PET-OMat-S (machine-learned potential) run on SrPdAl₃ [I4mm] finished: lowest optical-branch frequency at the BZ center (negative for an imaginary mode) = 102.0 cm^-1
PET-OMat-S+D3(BJ) (machine-learned potential) run on C9H5F3MoO3 [P1] finished: lowest optical-branch frequency at the BZ center (negative for an imaginary mode) = 41.77 cm^-1
PBEsol run on RhAg₃Cu₄ [I4/mmm] finished: lowest optical-branch frequency at the BZ center (negative for an imaginary mode) = 108.2 cm^-1
PET-OMat-S (machine-learned potential) run on Sc₂MnTiO₆ [R3] finished: lowest optical-branch frequency at the BZ center (negative for an imaginary mode) = 141.9 cm^-1
HSE06 run on ZrPo [P63/mmc] finished: lowest optical-branch frequency at the BZ center (negative for an imaginary mode) = 78.43 cm^-1
LDA run on La₂Cr₂CSi₂ [I4/mmm] finished: lowest optical-branch frequency at the BZ center (negative for an imaginary mode) = 99.40 cm^-1
HSE06 run on Ti₅Ru₄Al [P4/mmm] finished: lowest optical-branch frequency at the BZ center (negative for an imaginary mode) = 78.02 cm^-1
MACE-MPA-0 (machine-learned potential) run on CaPdP [P63/mmc] finished: lowest optical-branch frequency at the BZ center (negative for an imaginary mode) = 67.10 cm^-1
PBEsol run on SiO₂ [P2₁/c], -2% (001) biaxial strain finished: lowest optical-branch frequency at the BZ center (negative for an imaginary mode) = 22.05 cm^-1, average electronic part of the relative permittivity = 2.165, directionally averaged long-wavelength refractive index = 1.471; vs lab value: unstrained SiO2 (quartz): refractive index 1.544 (white light); unstrained SiO2 (α-quartz, P3121): electronic permittivity 2.4
PBEsol run on FeRu₃ [Pmm2] finished: lowest optical-branch frequency at the BZ center (negative for an imaginary mode) = 143.9 cm^-1
PET-OMat-S (machine-learned potential) run on Fe₄Co₂PdNi₃ [Amm2] finished: lowest optical-branch frequency at the BZ center (negative for an imaginary mode) = 108.0 cm^-1
CHGNet 0.3.0 (machine-learned potential) run on InNi₇O₁₂ [Im3̄] finished: lowest optical-branch frequency at the BZ center (negative for an imaginary mode) = -110.9 cm^-1